| Formula | System | Functional | Remark | Adsorption energy difference from the bare surface (positive if weaker) [eV] |
|---|---|---|---|---|
| N2O adsorbed on Ru(0001) precovered with 7.9 CO per nm² | 1.02 nm² cell | r2SCAN+rVV10//rev-vdW-DF2 | the same calculation in rev-vdW-DF2 missed its lab check on clean surfaces; an adsorbed state may be short-lived | 0.39 |
| MoH2Cp2 adsorbed on Mo(110) precovered with 11.4 NH per nm² | slab cell with a surface area of 1.75 nm² | optB88-vdW//rev-vdW-DF2 | the same calculation in rev-vdW-DF2 missed its lab check on clean surfaces; it may split as it lands; an adsorbed state may be short-lived; it binds differently on the clean surface | 1.87 |